The (010) surface of monoclinic MgHg2SeTe2 (#8) (film thickness 4.5 Å) was studied in DFT-r2SCAN, where its surface energy equals 0.19 J/m².
Within DFT-r2SCAN, a neutral W-on-Fe antisite in V2WFe (Fm-3m) (32-atom cell, from the pure elements) is found to have a defect formation energy of -0.14 eV.
Within sX-LDA, an ultrathin sheet of rhombohedral Ca2SCl2 (#166) (2 monolayers) is found to have a calculated band gap of 4.45 eV.
Within SCAN+rVV10, a neutral B interstitial in CrPd14Ag (P4/mmm) (32-atom cell, from the pure elements) (remark: doubtful: it includes the strain energy of another functional's geometry) is found to have a defect formation energy of -1.00 eV.
tetragonal Nb2Mo3 (#123) was studied in DFT-PBEsol, where its elastic constant C33 equals 423.1 GPa, its elastic constant C44 equals 78.98 GPa, its Poisson's ratio (Hill average) equals 0.318, its longitudinal speed of sound in a polycrystal equals 6.202 km/s, its transverse speed of sound in a polycrystal equals 3.206 km/s and its elastic Debye temperature equals 422.9 K. In experiments on Nb0.4Mo0.6 (alloy, bcc, Im-3m), the Debye temperature is 429 K (calorimetric).
The (010) surface of Sr2MgPt2Sn3 (Cm) (8.8 Å film) was studied in DFT-PBEsol, where its surface energy equals 0.97 J/m².
As substituting for Se (next to 1 Cu and 2 Ga) in CuInGa4Se8 (P-42m) (1 in 16) was studied in DD-r2SCANH (remark: doubtful), where its net spin moment of the cell equals 0.000 μB and its largest spin moment on one atom equals 0.000 μB.
Within DFT-HSE06, a Ge atom occupying an Au lattice site (GeAu) in monoclinic TiAu4 (#12) (substitution level 1/24) is found to have a substitution energy of 1.26 eV.